{"compound": "Sc2TiZnN", "space_group": "P4/mmm, No. 123", "method": "PET-OMat-S (machine-learned potential)", "bulk modulus [GPa]": 118}
{"compound": "NbNi2", "space_group": "Immm, No. 71", "method": "GGA-PBEsol", "average volume per atom [Å³ per atom]": 12.6}
{"compound": "Ba3Ga2O6", "space_group": "I4/mmm, No. 139", "method": "MACE-MPA-0 (machine-learned potential)", "bulk modulus [GPa]": 95}
{"compound": "InAl3As2Sb2", "space_group": "R3m, No. 160", "system": "on the lattice of InAl3P2Sb2", "method": "PET-OMAD-S (machine-learned potential)", "frequency of the lowest Γ-point optical mode (negative values denote imaginary frequencies) [cm⁻¹]": 30.80}
{"compound": "Lu2Ge2O7", "space_group": "C2/m, No. 12", "method": "GGA-PBEsol", "elastic Debye temperature θD [K]": 386.5}
{"compound": "Li2TlI3", "space_group": "P-4m2, No. 115", "system": "at 2 GPa", "method": "PET-MAD-S 1.6 (machine-learned potential)", "average volume per atom [Å³ per atom]": 31.2}
{"compound": "In3Ga2P5", "space_group": "R3m, No. 160", "method": "r²SCAN", "electron effective mass [m₀]": 0.10}
{"compound": "In3GaTe2Se2", "space_group": "R3m, No. 160", "method": "MVS", "computed smallest valence-to-conduction band gap at the same k-point [eV]": 0.892}